Q: What does RPBE on r2SCAN geometries give for the recoil ejection of HCl from the surface of hydroxylated monoclinic HfO2(-111), with 2.3 terminal OH and 2.3 bridging OH per nm², then modified (added HCl: 6.1 per nm²) (kick along the outward normal to the group HCl as a whole, which has no covalent bonds to the surface and whose Cl is outermost, 1.31 nm² cell at 0 K) (remark: not checked against measurements)?
A: The frozen-atom removal energy (to take neutral HCl far away with every atom frozen) is 0.10 eV.